Calculated properties

DFT (LDA) run on fcc indium, cadmium substitutional, 1/27 substitution finished: lattice parameter a = 4.608 Å, average distance from the dopant site to its 12 nearest neighbors = 3.236 Å, ΔV_atom/V_atom = -0.496 %
DFT (r2SCAN) run on tetragonal La2Sb in I4/mmm, substitutional bismuth impurity at the antimony site, 1/10 substitution finished: lattice parameter a = 4.659 Å, c-axis length = 18.33 Å, average distance from the dopant site to its 9 nearest neighbors = 3.442 Å, ΔV_atom/V_atom = 0.371 %
DFT (PBEsol) run on monoclinic Ge3Si2 in Cm finished: lattice parameter a = 6.838 Å, b-axis length = 3.948 Å, c-axis length = 16.27 Å
DFT (LDA) run on orthorhombic Nb5Ge3 in Fmmm finished: lattice parameter a = 9.331 Å, b-axis length = 9.331 Å, c-axis length = 11.85 Å